Crystal; Symmetry; System; Theory; Remark; Result
rhombohedral Pb4SnSe4Te(11-20) surface; R-3m, No. 166; film thickness 6.5 Å; DFT-PBEsol; -; surface energy 0.54 J/m2
LiBa3Nb2O9; P-3m1; neutral Li-on-Nb antisite, 30-atom cell; DFT-HSE06; -; density of states within about 0.4 eV of the Fermi level 0.568 states/eV per atom
monoclinic Ti3TaNb(110) surface; C2/m, No. 12; film thickness 12.8 Å; r2SCAN+D3(BJ)-ATM; -; density of states within about 0.2 eV of the Fermi level 1.452 states/eV per atom
cubic HfZrMnFe; F-43m, No. 216; point defect Zr_{Fe}^0, 32 atoms per supercell, pure elements as reference; DFT-r2SCAN; doubtful: it includes the strain energy of another functional's geometry; formation energy 1.93 eV
Zr4AsN2S; P-6m2; -; vdW-DF2; doubtful: it includes the strain energy of another functional's geometry; formation energy -1.40 eV/atom
hexagonal LaPdGa; P-6m2, No. 187; point defect Hg_{Ga}, site fraction 1/12; DFT-r2SCAN; -; density of states within about 0.4 eV of the Fermi level 0.697 states/eV per atom
orthorhombic Pd14BiPbAs4; Cmmm, No. 65; -; MACE-MPA-0 (machine-learned potential); -; "shear modulus (Hill average) 31.94 GPa; Young's modulus (Hill average) 87.77 GPa; highest zone-centre vibration of the computed cell 198.7 cm⁻¹; energy of mixing from Pd7BiAs2 and Pd7PbAs2 in the I4/mmm structure 0.463 meV/atom; Poisson's ratio (Hill average) 0.374; longitudinal speed of sound in a polycrystal 3.885 km/s"
tetragonal ordered SrGa0.5Al3.5; P-4m2, No. 115; point defect Sn_{Ga}, site fraction 1/4; DFT-PBEsol; -; density of states within about 0.4 eV of the Fermi level 0.288 states/eV per atom
tetragonal ZrTaSi; P4/nmm, No. 129; point defect B_{i}^0, 24 atoms per supercell, pure elements as reference; DFT-PBEsol; -; formation energy 0.97 eV
ScRu2P2; I4/mmm; -; r2SCAN+SOC; -; density of states within about 0.2 eV of the Fermi level 0.366 states/eV per atom
cubic Ti6PtSn; Pm-3, No. 200; point defect Au_{Pt}, site fraction 1/4; PBEsol+DMFT; -; "largest lasting moment of a d shell in the paramagnet 0.189 μB; largest instantaneous moment of a d shell 1.668 μB"
PbSn3Te4; Cmmm; Cu substituting for Sn (site 1 of 2), 1 in 12; DFT-HSE06; doubtful: it includes the strain energy of another functional's geometry; substitution energy 0.63 eV
rock-salt InP; Fm-3m; Fe substituting for In, 25% Fe; PBEsol+DMFT; -; "largest lasting moment of a d shell in the paramagnet 2.794 μB; largest instantaneous moment of a d shell 2.976 μB"
tetragonal CaPt7Bi2P2; I4/mmm, No. 139; point defect Ca_{Bi}^0, periodic cell with 24 atoms; HSEsol; -; density of states within about 0.4 eV of the Fermi level 0.298 states/eV per atom
brownmillerite-type Ca2MnAlO5; -; point defect Cl_{O} (next to 2 Al), site fraction 1/20; DFT-HSE06; doubtful: the cell isn't fully relaxed; "density of states within about 0.4 eV of the Fermi level 0.028 states/eV per atom; spin polarisation near the Fermi level 100 %; net spin moment of the cell 17 μB; largest spin moment on one atom 3.739 μB"
monoclinic Sc3Zn7Ga2; C2/m, No. 12; -; DFT (LDA); -; density of states within about 0.4 eV of the Fermi level 0.629 states/eV per atom